## InRb$_7$Ge$_8$Te$_{12}$ (R3)
mBJ results
theoretical mBJ band gap indirectness (E$_{dir}$ − E$_g$): 0.04 eV

## LiBiS2 (P-3m1)
mBJ results
theoretical mBJ band gap indirectness (E$_{dir}$ − E$_g$): 0.02 eV